Calculated properties

Crystal, Symmetry, Case, Functional, Remark, Result
SiH2, Cmcm, -, HSE06, -, mean atomic volume 19 Å^3/atom
Rh4Si5, "P2_1/m, No. 11", H(i), revTPSS, in a cell of 36 atoms, H binding energy (one added atom) -0.80 eV; volume change on inserting one H atom 2.3 Å³
nickel, -, no spin, r²SCAN, -, ΔH_f 0.1 eV/atom
Mn2Te3O8, "C2/c, No. 15", (001) face, r2SCAN+rVV10, -, surface energy 0.6 J m⁻²
CuCdGaS3, C2221, -, DD-r2SCANH with spin-orbit coupling, -, computed E_g 2.0 eV
RbErHgTe3, Cmcm, -, HSE06+D3, 4f levels left out, computed E_g 1.6 eV
Sr3AgSn3, C2/m, -, r²SCAN, -, modulus of elasticity in shear 27 GPa; tensile modulus 66 GPa
CaNiGa6, "P4/mmm, No. 123", -, r²SCAN, -, magnetization M 0.0 μB/atom
LaYSe3, "Pnma, No. 62", -, r²SCAN, -, mean atomic volume 27 Å^3/atom
BaPdGe3, I4mm, -, r²SCAN, -, ΔH_f -0.6 eV/atom
Hf3FeN, "Cmcm, No. 63", -, r²SCAN, -, "maximum magnetic moment on an individual atom 1.65 μB; magnetic polarization J 0.00 T; abs(P(E_F)) 0.00 %; lowest energy among non-FM spin configurations, referenced to FM -64 meV per magnetic atom"
Pd7Au5, "C2/m, No. 12", (100) face, r²SCAN, -, electron work function 5.2 eV